rev-vdW-DF2 run on 2H-Te2W, ultrathin sheet, 4L finished: valence band maximum below the vacuum level = 4.84 eV
v2-sregTM run on BiSb2GaTe6 (space group P1), sheet, 1 layer (remark: doubtful) finished: valence band maximum below the vacuum level = 5.31 eV
HSE06 run on Ga3SSeTe, substitutional Al on the Ga site (Al_Ga) (next to 1 Ga and 3 Se) in a sheet, 1 in every 18 substituted (remark: doubtful) finished: valence band maximum below the vacuum level = 5.72 eV
r2SCAN run on Al2SiTe (space group I-42d), (110) surface, 10.5 Å film finished: valence band maximum below the vacuum level = 5.13 eV
GAM run on silver mercury iodide Ag2HgI4 (space group #121), (101) facet, 22.6 Å thick film finished: valence band maximum below the vacuum level = 5.90 eV
HSE06 run on ordered Hg0.8Zn0.2Se0.4Te0.6 (space group #160), (11-20) facet, 6.6 Å thick film finished: valence band maximum below the vacuum level = 5.55 eV
TASK run on TlSbF6 (space group C2/m), (100) surface, 3.8 Å film finished: valence band maximum below the vacuum level = 9.38 eV
r2SCAN+SOC run on barium ruthenium iridium germanide BaRuIrGe2 (space group #119), (100) facet, 8.5 Å thick film finished: valence band maximum below the vacuum level = 3.82 eV
r2SCAN run on HgS2SeZn2 (space group #156), (11-20) facet, 4.0 Å thick film finished: valence band maximum below the vacuum level = 6.09 eV
PBEsol run on thallium indium fluoride TlInF3 (space group #139), (100) facet, 4.3 Å thick film finished: valence band maximum below the vacuum level = 6.46 eV
rev-vdW-DF2 run on SrCaI4 (space group P2/m), sheet, 2 layers finished: valence band maximum below the vacuum level = 6.80 eV
PBEsol run on francium selenide Fr2Se (space group #225), (110) facet, 14.9 Å thick film finished: valence band maximum below the vacuum level = 3.11 eV
PBEsol run on BiBrMnSe2 (space group #62), (001) facet, 12.7 Å thick film (remark: not the ground state) finished: valence band maximum below the vacuum level = 4.22 eV
r2SCAN+D3(BJ)-ATM run on Cl4Cs2I2Te (space group #139), (101) facet, 18.8 Å thick film finished: valence band maximum below the vacuum level = 5.89 eV
r2SCAN+D3(BJ)-ATM run on ordered MoS1.5Te0.5 (space group #12), ultrathin sheet, 2L finished: valence band maximum below the vacuum level = 6.06 eV
SOGGA run on CsNa2F3 (space group Immm), (010) surface, 4.6 Å film finished: valence band maximum below the vacuum level = 6.24 eV
HISS run on AlPSZn (space group #160), (11-20) facet, 13.4 Å thick film finished: valence band maximum below the vacuum level = 6.64 eV
optB86b-vdW run on Al2AsBP2 (space group #119), (100) facet, 7.3 Å thick film finished: valence band maximum below the vacuum level = 5.04 eV
HSE06 run on ordered In0.2Al0.8As0.8Sb0.2 (space group #160), (11-20) facet, 6.2 Å thick film finished: valence band maximum below the vacuum level = 5.54 eV
HSE12s run on Hf2Zr3S7Se3, sheet finished: valence band maximum below the vacuum level = 6.65 eV
r2SCAN run on magnesium silver indium sulfide Mg2AgInS4 (space group #8), (010) facet, 6.1 Å thick film finished: valence band maximum below the vacuum level = 5.47 eV
GAM run on Mg2Al2S2Se3, sheet finished: valence band maximum below the vacuum level = 4.59 eV
HSE06 run on cesium bromide CsBr3 (space group #166), (11-20) facet, 9.6 Å thick film finished: valence band maximum below the vacuum level = 6.96 eV
WC run on ordered In0.6Al0.4Sb (space group #160), (11-20) facet, 6.8 Å thick film finished: valence band maximum below the vacuum level = 4.68 eV
HSE06 run on Lu2Zr2O7 (space group C2/m), (110) surface, 10.9 Å film finished: valence band maximum below the vacuum level = 7.54 eV
TASK run on CdPb2Se2Te (space group #164), (10-10) facet, 11.1 Å thick film finished: valence band maximum below the vacuum level = 5.00 eV
r2SCAN+rVV10 run on rhombohedral Cl3Cr, ultrathin sheet, 1-layer finished: valence band maximum below the vacuum level = 7.42 eV
HSE06 run on BaCdOPo (space group #186), (11-20) facet, 4.5 Å thick film finished: valence band maximum below the vacuum level = 5.04 eV
HSE06 run on copper iridium sulfide CuIrS2 (space group #166), (11-20) facet, 7.1 Å thick film finished: valence band maximum below the vacuum level = 5.73 eV
r2SCAN+rVV10 run on CdHgOSe (space group Pca21), (100) surface, 13.4 Å film finished: valence band maximum below the vacuum level = 5.62 eV
r2SCAN run on indium arsenide InAs (space group #136), (001) facet, 8.6 Å thick film finished: valence band maximum below the vacuum level = 5.30 eV [measured: InAs (F-43m): ionisation energy = 5.31 eV (photothreshold)]
r2SCAN+D4 run on copper oxide Cu2O (space group #63), (100) facet, 7.4 Å thick film finished: valence band maximum below the vacuum level = 5.37 eV [measured: Cu2O (Pn-3m): ionisation energy = 5.15 eV (photoemission threshold)]